DFT results

Within r2SCAN meta-GGA, ordered Cd0.5Hg0.5Te (No. 115) (remark: doubtful: it includes the strain energy of another functional's geometry) is found to have a mixing energy relative to HgTe and CdTe in the F-43m structure of 4.368 meV per atom.
Cd3HgTe4 (P-43m) was studied in LDA (VWN) (remark: doubtful: it includes the strain energy of another functional's geometry), where its mixing energy relative to HgTe and CdTe in the F-43m structure equals 3.391 meV per atom.